Compound	Symmetry	System	Theory	V/N [A^3/atom]
Cu₂HgSiSeS₂Te	No. 8	ε_[001] = +2%, uniaxial	r2SCAN	22.3